B2GdIr2 (Fddd) | r2SCAN | maximum local magnetic moment: 7.10 Bohr magnetons | saturation magnetic polarisation J_s: 1.16 T | absolute DOS spin polarization at E_F: 23 % | energy of the lowest non-ferromagnetic order relative to the ferromagnetic state: 6 meV per magnetic atom
Fe6Li4O11 (C2) | HSE06 | maximum local magnetic moment: 3.73 Bohr magnetons | saturation magnetic polarisation J_s: 0.00 T | energy of the lowest non-ferromagnetic order relative to the ferromagnetic state: -295 meV per magnetic atom
Fe3Li4O8Ru (Pm) | r2SCAN+U | maximum local magnetic moment: 3.94 Bohr magnetons | saturation magnetic polarisation J_s: 0.00 T | energy of the lowest non-ferromagnetic order relative to the ferromagnetic state: -4 meV per magnetic atom
Al3V(OH)12 (P1) | r2SCAN (remark: the magnetic order is undecided) | maximum local magnetic moment: 1.55 Bohr magnetons | saturation magnetic polarisation J_s: 0.12 T | energy of the lowest non-ferromagnetic order relative to the ferromagnetic state: 0.0 meV per magnetic atom